First-principles data

DFT-PBE gives orthorhombic ordered Hf0.5Ti0.5GeO4 [Immm] (remark: doubtful: it includes the strain energy of another functional's geometry) an energy of mixing from HfGeO4 and TiGeO4 in the Cmmm structure of 4.659 meV/atom.